Computed values

DFT (PBEsol) run on MgIn4Ga4 (space group I4/mmm) finished: lowest zone-center optical phonon frequency (negative if imaginary) = 16.88 cm-1
hybrid DFT (HSE06) run on BaMg2Ag2Ga2 (space group R-3m), (11-20) slab, 11.3 Å thick film (remark: doubtful) finished: near-Fermi-level density of states (DOS, window half-width ≈ 0.2 eV) = 0.453 states/eV per atom
MS-B86bl run on RhCoAl2 (space group Fm-3m), (110) slab, 12.3 Å thick film finished: vacuum work function = 4.83 eV
hybrid DFT (HSE06) run on CaC2-type BaO2, Hf at the Ba position, 1 in every 16 substituted (remark: doubtful: a hybrid seldom loses a moment, so this one has probably kept a false state from its start) finished: calculated largest E_g near the Fermi energy = 2.864 eV, calculated energy gap between occupied and unoccupied states = 2.864 eV, total magnetic moment per cell = 0.000 Bohr magnetons, maximum local spin moment = 0.732 Bohr magnetons